We ran PBEsol on NaH6TeO6F [R3, #146] (uniaxially strained by -0.8% along [0001]) (remark: doubtful) and found that its orientationally averaged effective hole mass (harmonic average) is 5.354 m_e.
We ran LDA on Sr2TiSnO6 [P4mm] (+1.5% biaxial strain in the (001) plane) (remark: doubtful) and found that its orientationally averaged effective hole mass (harmonic average) is 1.086 m_e.
We ran PBE on GeZrO4 [Pmmn, #59] and found that its orientationally averaged effective hole mass (harmonic average) is 1.709 m_e.
We ran PBE on Al2In2YN5 [Cm, #8] (uniaxially strained by +2% along [010]) (remark: doubtful) and found that its orientationally averaged effective hole mass (harmonic average) is 2.604 m_e.
When SnO2 [I4/m, #87] is calculated with vdW-DF-cx (remark: doubtful), the orientationally averaged effective hole mass (harmonic average) is 7.725 m_e.
When cubic WNa2O4 is calculated with PBE, the orientationally averaged effective hole mass (harmonic average) is 4.651 m_e.
We ran PBE+U on PbLi8O6 [R-3, #148] (remark: doubtful) and found that its orientationally averaged effective hole mass (harmonic average) is 1.645 m_e.
When ZrGeSiO6 [P2, #3] is calculated with r2SCAN (remark: doubtful), the orientationally averaged effective hole mass (harmonic average) is 2.633 m_e.
We ran rSCAN on AgCsO [Cmcm, #63] and found that its orientationally averaged effective hole mass (harmonic average) is 0.702 m_e.
When Cd2SSe [P3m1, #156] (biaxially strained by +0.8% in the (10-10) plane) is calculated with PBE, the orientationally averaged effective hole mass (harmonic average) is 0.277 m_e, the strain energy E_s is 0.572 meV/atom and the half-trace of the in-plane stress tensor (compression negative) is 0.559 GPa.
We ran LDA on GaB2N2P [P3m1, #156] and found that its orientationally averaged effective hole mass (harmonic average) is 0.377 m_e.
When GeTi2O6 [C2, #5] is calculated with PBEsol (remark: doubtful), the orientationally averaged effective hole mass (harmonic average) is 2.829 m_e.
We ran r2SCAN on Nb2LiNaO6 [R3, #146] (biaxially strained by +1% in the (0001) plane) and found that its orientationally averaged effective hole mass (harmonic average) is 2.631 m_e.
We ran GFN1-xTB (tight binding) on BN [P-6m2] (+3% biaxial strain in the (0001) plane) (remark: doubtful) and found that its orientationally averaged effective hole mass (harmonic average) is 1.986 m_e.
When In4GaP5 [R3m] is calculated with WC, the orientationally averaged effective hole mass (harmonic average) is 0.144 m_e.
When Sn2Rb2O3 [R-3m, #166] (biaxially strained by +1% in the (0001) plane) is calculated with AM05 (remark: doubtful: the differences between the cells may be largely numerical noise or rounding), the orientationally averaged effective hole mass (harmonic average) is 0.261 m_e.
We ran GLLB-SC on SnSi9 [I-4, #82] and found that its orientationally averaged effective hole mass (harmonic average) is 0.230 m_e.
When ilmenite-type ZnTiO3 [R-3] is calculated with LDA, the orientationally averaged effective hole mass (harmonic average) is 1.440 m_e.
We ran GLLB-SC on a sheet of MgSnS2 (+4% uniaxial strain along a shortest lattice vector, other dimensions held) and found that its orientationally averaged effective hole mass (harmonic average) is 1.423 m_e.
We ran LDA on KHF2 [I4/mcm, #140] (uniaxially strained by +0.75% along [100]) (remark: doubtful) and found that its orientationally averaged effective hole mass (harmonic average) is 4.460 m_e.
When Pb2MgSe2Te [Imm2, #44] is calculated with GLLB-SC (remark: doubtful), the orientationally averaged effective hole mass (harmonic average) is 0.294 m_e.
When AlScN2 [R3m, #160] (biaxially strained by +0.75% in the (10-10) plane) is calculated with mBJ (remark: doubtful: the k-points may have missed a band edge, or a crossing of bands), the orientationally averaged effective hole mass (harmonic average) is 2.507 m_e.
When LaSbAl2O6 [R3] is calculated with PBE, the orientationally averaged effective hole mass (harmonic average) is 2.241 m_e.
When B4Al2P5As [Pmm2] is calculated with r2SCAN (remark: doubtful: the gap is so narrow that the bands may be inverted), the orientationally averaged effective hole mass (harmonic average) is 0.402 m_e.